DFT results

We ran r²SCAN on the (10-12) CuLaSi surface (P6_3/mmc) and found that its surface energy is 1.09 J/m2. When AlInCu2S4 (I-4) is calculated with HSE, the theoretical least direct gap is 2.11 eV and the theoretical band gap with spin-orbit coupling is 2.09 eV. We ran r²SCAN on NaSr2Ge3O9H (P-1) and found that its density is 4.08 g/cm³, its energy above competing phases is 10 meV/atom and its cohesive energy is 4.98 eV/atom. We ran r2SCAN with the RPA's correction on a neutral Vac_Co center in L21 MnCo2Si and found that its energy of a vacancy of Co with the RPA's correction is 1.03 eV.